First-principles data

## K2CrCl4 in Pbam
DFT (PBE) results
magnetization M: 0.57 μ_B/atom

## CaLa4Si3O13 in P63
DD-r²SCANH with spin-orbit coupling results
DD-r²SCANH Eg(min. direct) − Eg(fundamental): 0.00 eV

## MoCl4 in Immm
r²SCAN+rVV10 results
V/N: 23.2 Å3/atom

## NaPrFe2O5 in P212121
a study of an altermagnet's splitting in HSE06 (with r²SCAN's k-mesh correction) results
remark: from a coarse k-mesh
mean altermagnetic spin-splitting energy calculated with the HSE06 hybrid functional: 0.014 eV

## Ba2Al2O5 in C2/m
DFT (r2SCAN) results
magnetization M: 0.00 μ_B/atom

## Ca2GdF7 in Immm
DFT (r2SCAN) results
computed smallest direct band-gap energy Eg,dir: 5.45 eV

## LiMgMn2Ni4 in P4/mmm
DFT (r2SCAN) results
V/N: 12.1 Å3/atom

## ThCl2F2 in P2/c
r²SCAN+rVV10 results
magnetization M: 0.00 μ_B/atom